Computed values

## Pb2HfTiO6 (Imm2, orthorhombic), at a pressure of 8 GPa
DFT-HSE06 results
remark: without LO-TO splitting
ω_max(Γ): 862 cm^-1

## BaTiF6 (R-3m, rhombohedral), under uniaxial strain of +2.4% in the [11-20] direction, other dimensions fixed
DFT-r2SCAN results
remark: without LO-TO splitting
ω_max(Γ): 610 cm^-1

## Sn4STe3 (R-3m, rhombohedral)
DFT-r2SCAN results
remark: without LO-TO splitting
ω_max(Γ): 181 cm^-1

## Ag5Al (P4/mmm, tetragonal)
DFT-HSE06 results
remark: without LO-TO splitting
ω_max(Γ): 230 cm^-1